Compound  Case  Functional  Remark  Result
clean InP(110)  reaction Mg(C5H5)2(g) → MgC5H5* + C5H5* (dissociative adsorption; MgC5H5 goes to the P atom and C5H5 to the In atom) at two bonded surface atoms (bare In and bare P), 1.47 nm² cell  r2SCAN+rVV10  the saddle covers only part of the step; the saddle may be that of another motion  ZPE shift of the forward reaction barrier, from the adsorbed state -0.04 eV; ZPE correction to the transition state energy, referenced to the separated reactants -0.04 eV
Ge(110) surface with each topmost Ge atom bonded to one H atom  etch step (*Ge)(*GeH)2GeH + H2O(g) + H2O(g) → (*GeH)2GeH(OH) + *GeH + H2O(g) (H2O breaking the Ge-Ge back bond, with a second H2O as the proton's relay), 1.36 nm² surface cell  r2SCAN+rVV10  -  zero-point energy term ΔZPE in the reaction barrier from the adsorbed state -0.10 eV; zero-point energy correction to the TS energy with respect to the isolated reactants 0.02 eV; ZPE contribution to E_coads of both molecules before reaction 0.12 eV; zero-point vibrational energy (ZPVE) correction to the reaction energy, with reactants and products at infinite separation -0.02 eV
α-AlF3(01-12) at the hexacoordinated surface site  ligand transfer F* + GeCl4 → Cl* + GeFCl3, which hands Cl to a top Al atom (originally bonded to 6 F), 1.92 nm² surface cell  r2SCAN+rVV10  the saddle may be that of another motion  difference in zero-point energy between the transition state and the adsorbed state (TS minus adsorbed) -0.03 eV; ZPE correction to the transition-state energy (vs. separated reactants) 0.00 eV
α-quartz SiO2(0001) with a geminal silanol density of 9.7 × 10^14 OH/cm²  etch step (*O)2SiF(OH) + H2O(g) → (*O)SiF(OH)2 + *OH (H2O breaking the Si-O back bond), 1.44 nm² surface cell  r2SCAN+rVV10  -  difference in zero-point energy between the transition state and the adsorbed state (TS minus adsorbed) -0.09 eV; ZPE correction to the transition-state energy (vs. separated reactants) 0.01 eV; zero-point energy correction to the pre-reaction adsorption energy 0.09 eV; ΔE_ZPE for the reaction, from isolated reactants to product 0.09 eV
otherwise hydrogen-covered Si0.5Ge0.5(001)-(2×1) surface, epitaxially strained to the Si lattice parameter (−2.0%)  reaction Ge2H6(g) → GeH3* + GeH3* (dissociative adsorption) at the two atoms of one dimer (bare Ge and bare Ge), 2.36 nm² surface cell  r2SCAN+rVV10  one random arrangement of the alloy  ZPE shift of the forward reaction barrier, from the adsorbed state -0.05 eV; ZPE correction to the transition state energy, referenced to the separated reactants -0.04 eV; ΔZPE_ads before reaction 0.01 eV
otherwise hydrogen-covered silicon (001)-(2×1) surface  reaction SiH3* + H* → SiH2* + H2(g) (elimination from an adsorbed fragment; the group's H leaves with the other site's H) at the two atoms of one dimer (Si-SiH3 and Si-H), 2.36 nm² surface cell  r2SCAN+rVV10  -  ZPE contribution to the activation energy -0.15 eV
β-Si3N4(0001) surface with 6.0 OH groups and 6.0 NH groups per nm²  etch step (*N)2(*NH)SiF + HF(g) → (*N)2SiF2···*NH2 (HF adding across the Si-N back bond (to *NH), with a neighbouring group of the surface as the proton's relay), 1.50 nm² surface cell  r2SCAN+rVV10  the surface is metastable, as it has a lower form  zero-point energy term ΔZPE in the reaction barrier from the adsorbed state -0.03 eV; zero-point energy correction to the TS energy with respect to the isolated reactants 0.06 eV; ZPE correction to E_ads (before reaction) 0.09 eV; ΔZPE_rxn (separated reactants → product) 0.15 eV
clean Si(001)-2×1 with a single C atom immediately beneath the site  reaction GeH4(g) → GeH3* + H* (dissociative adsorption) at the two atoms of one dimer (bare Si and bare Si), 2.36 nm² surface cell  r2SCAN+rVV10  -  ZPE shift of the forward reaction barrier, from the adsorbed state -0.01 eV; ZPE correction to the transition state energy, referenced to the separated reactants 0.00 eV; ΔZPE_ads before reaction 0.01 eV; change in zero-point energy from the separated reactants to the product 0.06 eV
amorphous Al2O3 with a surface F coverage of 7.2 nm⁻²  etch step *AlF + HCl(g) → *AlF-Cl + H (on 1 O) (HCl splitting its H-Cl bond), at a site with one Al that starts bonded to F at 1.78, O at 1.80, O at 1.88, O at 1.88 and O at 1.88 Å, 1.11 nm² cell  r2SCAN+rVV10  one patch of a glass that a learned potential made; one site of one small amorphous model; the surface is metastable, as it has a lower form  zero-point energy term ΔZPE in the reaction barrier from the adsorbed state -0.06 eV; zero-point energy correction to the TS energy with respect to the isolated reactants 0.00 eV; ZPE correction to E_ads (before reaction) 0.06 eV
uncovered Co(0001) surface  etch step HF(g) → F (on 3 Co) + H (on 3 Co) (HF breaking its H-F bond), 0.84 nm² surface cell  r2SCAN+rVV10  -  difference in zero-point energy between the transition state and the adsorbed state (TS minus adsorbed) -0.15 eV; ZPE correction to the transition-state energy (vs. separated reactants) -0.12 eV; zero-point energy correction to the pre-reaction adsorption energy 0.03 eV; ΔE_ZPE for the reaction, from isolated reactants to product -0.03 eV
Rh(111) with 4.0 F per nm² on its terrace  etch step *RhF2 + *F → RhF3(g) (the Rh is an adatom, and takes F from the terrace), 0.99 nm² cell  r2SCAN+rVV10  its electronic state is in doubt; r2SCAN+rVV10's magnetism here may be an artefact  zero-point-energy contribution to the activation barrier -0.01 eV
(001)-oriented GaAs with a clean c(4×4)α surface  reaction CBr4(g) → CBr3* + Br* (dissociative adsorption; CBr3 goes to the As atom and Br to the Ga atom) at the two atoms of one dimer (bare Ga and bare As), mid-block dimer, 1.28 nm² periodic cell  r2SCAN+rVV10  -  ZPE shift of the forward reaction barrier, from the adsorbed state -0.02 eV; ZPE correction to the transition state energy, referenced to the separated reactants -0.01 eV; ΔZPE_ads before reaction 0.00 eV; change in zero-point energy from the separated reactants to the product 0.01 eV
W(110) with 5.3 Cl per nm² on its terrace  etch step *WO2 + *Cl → WO2Cl(g) (the W is an adatom, and takes Cl from the terrace), 1.13 nm² cell  r2SCAN+rVV10  -  zero-point-energy contribution to the activation barrier -0.02 eV
hydroxylated ZrO2 (monoclinic) (-111), 4.5 bridging OH/nm^2  reaction O-H* + TiCl4 → O-TiCl3* + HCl (first ligand exchange), 1.33 nm² surface cell  r2SCAN+rVV10  -  ZPE shift of the forward reaction barrier, from the adsorbed state -0.06 eV; ZPE correction to the transition state energy, referenced to the separated reactants -0.04 eV; ΔZPE_ads before reaction 0.02 eV; ZPE contribution to the overall reaction energy, with reactants and products both at infinite separation -0.11 eV
otherwise clean germanium(001)-2×1 with one tin atom bonded to the first atom as its dimer partner  reaction H* + H* → H2(g) (recombinative desorption) at neighbouring atoms of two dimers in one row (Ge-H and Ge-H), 2.56 nm² surface cell  r2SCAN+rVV10  -  ZPE contribution to the activation energy -0.11 eV; change in the reaction energy on including ZPE, with the products fully separated -0.13 eV
otherwise clean AlN(10-10)  reaction H* + H* → H2(g) (recombinative desorption) at two bonded surface atoms (Al-H and N-H), 1.23 nm² cell  r2SCAN+rVV10  -  ZPE contribution to the activation energy -0.11 eV; change in the reaction energy on including ZPE, with the products fully separated -0.22 eV
bare rutile-phase TiO2(110) slab  etch step Br2(g) → Br (on 1 O) + Br (on 1 Ti) (Br2 breaking its Br-Br bond), 1.15 nm² surface cell  r2SCAN+rVV10  sensitive to the slab's thickness  difference in zero-point energy between the transition state and the adsorbed state (TS minus adsorbed) -0.02 eV; ZPE correction to the transition-state energy (vs. separated reactants) 0.00 eV; zero-point energy correction to the pre-reaction adsorption energy 0.02 eV; ΔE_ZPE for the reaction, from isolated reactants to product 0.01 eV
hydroxylated HfO2 (monoclinic) (001), 7.6 bridging OH/nm^2  reaction O-Hf(NMe2)3* + H2O → O-Hf(NMe2)2(OH)* + HNMe2 (co-reactant's ligand exchange; following O-H* + Hf(NMe2)4 → O-Hf(NMe2)3* + HNMe2; the grafted Hf is bonded to two O and one OH of the surface), 1.06 nm² surface cell  r2SCAN+rVV10  -  zero-point correction to the activation barrier (from an intermediate) -0.01 eV; ZPE correction to the transition state energy, referenced to the separated reactants 0.07 eV; ΔZPE_ads before reaction 0.15 eV; ZPE contribution to the overall reaction energy, with reactants and products both at infinite separation 0.12 eV